First-principles data

Mo2CuRh [I4/mmm] | MACE-MPA-0 (machine-learned potential) | K_0: 247 GPa
MgLa2Al [Fm-3m] | r2SCAN meta-GGA | K_0: 42 GPa
LiZnPtSn [F-43m] | DFT-LDA | K_0: 118 GPa
LaTe2 [Pmmn] | GGA-PBEsol | K_0: 59 GPa
Mo3STe5 [P3m1] | rVV10 | K_0: 40 GPa
NiPd3In8 [Pm-3m] | MACE-MPA-0 (machine-learned potential) | K_0: 68 GPa
ScTi5 [P-62m] | GGA-PBEsol | K_0: 104 GPa
HgZn2SeTe2 [P3m1] | GGA-PBEsol | K_0: 49 GPa